Simulation summary

r2SCAN+rVV10 run on rhombohedral (COS)(CO2)7 (R3) finished: net moment = 0.0 μB per atom
DFT (r2SCAN) run on tetragonal Ba2SrCaCl8 (I4/mmm) finished: net moment = 0.0 μB per atom
DFT (r2SCAN) run on orthorhombic LaAgTa2O7 (Imma) finished: net moment = 0.0 μB per atom
DFT (r2SCAN) run on tetragonal Pt2AuAl (I4/mcm) finished: net moment = 0.0 μB per atom
r2SCAN+U run on NiTi11O24 (C222) finished: net moment = 0.0 μB per atom
DFT (r2SCAN) run on orthorhombic MoOsIr2 (Cmcm) finished: net moment = 0.0 μB per atom
r2SCAN+U run on orthorhombic CuTa12Mo11O48 (Fmmm) (remark: the magnetic order is undecided) finished: net moment = 0.0 μB per atom
r2SCAN+U run on tetragonal Ca7Cu16ZnO32 (P-4) finished: net moment = 0.0 μB per atom
DFT (r2SCAN) run on trigonal Ti3NbIn2N2 (P3m1) (remark: the magnetic order is undecided) finished: net moment = 0.0 μB per atom
r2SCAN+rVV10 run on trigonal CuZn2ScO4 (P-3m1) finished: net moment = 0.0 μB per atom
DFT (r2SCAN) run on trigonal CsCuAl2Hf4N8 (P-3m1) finished: net moment = 0.0 μB per atom
r2SCAN+rVV10 run on RbPt3In5Ga (Pmmn) finished: net moment = 0.0 μB per atom
r2SCAN+rVV10 run on CaInN (Cmcm) finished: net moment = 0.0 μB per atom
r2SCAN+rVV10 run on triclinic K2BiS2 (P-1) finished: net moment = 0.0 μB per atom
DFT (r2SCAN) run on monoclinic BiRuSe (P2_1/c) finished: net moment = 0.0 μB per atom
DFT-PBEsol run on rhombohedral Cu2Be3B (R-3m) finished: net moment = 0.0 μB per atom
DFT (r2SCAN) run on tetragonal ZrCo2Ge2 (I4/mmm) finished: net moment = 0.0 μB per atom
DFT (r2SCAN) run on trigonal Zr4Fe7Si (P-3m1) finished: net moment = 1.0 μB per atom
DFT (r2SCAN) run on PrPa2O6 (P-3m1) (remark: 4f moments left out) finished: net moment = 0.0 μB per atom
HSE06+D3 run on tetragonal Cs2CdGeSe4 (I-42m) finished: net moment = 0.0 μB per atom
DFT (r2SCAN) run on orthorhombic RbKAl2Ta2O6F6 (Imm2) finished: net moment = 0.0 μB per atom
r2SCAN+rVV10 run on tetragonal Li2WSiN4 (I-42m) finished: net moment = 0.0 μB per atom
DFT (r2SCAN) run on rhombohedral NaY7Ag2Si6As4 (R3m) finished: net moment = 0.0 μB per atom
r2SCAN+U+rVV10 run on MnCr2O8 (P-3) (remark: the magnetic order is undecided) finished: net moment = 0.3 μB per atom
r2SCANh run on monoclinic Ca7Ta16PoO48 (Cm) finished: net moment = 0.0 μB per atom
DFT (r2SCAN) run on trigonal HgAl2S3 (P-3m1) finished: net moment = 0.0 μB per atom
DFT (r2SCAN) run on monoclinic Ag11V12IF72 (Pm) finished: net moment = 0.0 μB per atom
DFT (r2SCAN) run on trigonal NiPt (P3m1) finished: net moment = 0.0 μB per atom [expt.: NiPt (disordered, Fm-3m): saturation moment per atom = 0.25 μB (disordered, vibrating sample magnetometer)]
DFT (r2SCAN) run on monoclinic Sr2RuTaO6 (P2_1/c) finished: net moment = 0.1 μB per atom
DFT (r2SCAN) run on orthorhombic Ti7Cd2Ga2B8 (Pmn2_1) finished: net moment = 0.0 μB per atom
DFT (r2SCAN) run on LaYRu4Si4 (Cmmm) finished: net moment = 0.0 μB per atom
r2SCAN+rVV10 run on NaLa4GaS8 (I-4) finished: net moment = 0.0 μB per atom